When FeCo2Rh in I-4m2 (at 4 GPa) is calculated with PBEsol+SOC, the net spin moment is 1.6 μ_B/atom.

We ran HSE06 on VGaF6 in R-3 (+2.25% biaxial strain in the (0001) plane, other dimensions held) and found that its net spin moment is 0.2 μ_B/atom.

When MnHgSeTe in Cm is calculated with HISS, the net spin moment is 0.0 μ_B/atom.

When Pb2CrSbO6 in C2/m is calculated with HISS, the net spin moment is 0.3 μ_B/atom.

We ran PBEsol+SOC on Cu2MoBr6 in R-3 (+2.4% biaxial strain in the (0001) plane) and found that its net spin moment is 0.2 μ_B/atom.

When Zr2VFe3 in R-3m (at 4 GPa) is calculated with LDA (remark: doubtful: the result may owe much to the strain of another method's geometry), the net spin moment is 0.5 μ_B/atom.

We ran LDA+U on NiC2N2Se2 in C2/m and found that its net spin moment is 0.3 μ_B/atom.

We ran r2SCAN on SnMo3Se8 in R-3 and found that its net spin moment is 0.4 μ_B/atom.

We ran TASK on inverse Heusler Ti2CoSi (on the lattice of Ti2CoGa) and found that its net spin moment is 0.8 μ_B/atom.

We ran PBEsol on Nb2VAu9 in P-3m1 and found that its net spin moment is 0.6 μ_B/atom.

We ran PBEsol on Na2RuI6 in R-3 and found that its net spin moment is 0.2 μ_B/atom.

When Ni5Ag in P4/mmm (on the lattice of Pd5Ag) is calculated with r2SCAN (remark: doubtful: a control may not isolate what it is meant to, or may not be quite as described), the net spin moment is 0.6 μ_B/atom.